Calculated properties

1. underdense amorphous InGaZnO₄ of density 5.53 g/cm³, O atom (bonded to 1 In and 2 Ga at 1.85 to 2.19 Å), quenched, defect-free, sample ID 5: HSE06 on r²SCAN geometries (remark: such values missed their lab check; a learned potential made the glass) oxygen-17 quadrupolar coupling C_Q 5.54 MHz
2. cubic hafnium(III) nitride (HfN) (Fm3̄m, No. 225), interstitial ruthenium (Ruᵢ) diffusion: r2SCAN q_Bader(Ru) at the transition state -0.54 e, Ru magnetic moment at the saddle point 0.0 Bohr magnetons, relaxation volume ΔV_rel at the transition state 25.9 Å^3, shortest Ru-N interatomic distance at the saddle point 2.01 Å, shortest Ru-Hf interatomic distance at the saddle point 2.20 Å